Computed values

## H$_{2}$O$_{2}$* on Cl-precovered Mo(110), 8.9 Cl nm⁻², A = 1.12 nm²
rev-vdW-DF2 results
remark: an adsorbed state may be short-lived; only a state on top of the layer, and a chemisorbed one may have been missed
intra-adsorbate O–H bond length: 0.98 Å
adsorbate O–O bond length: 1.47 Å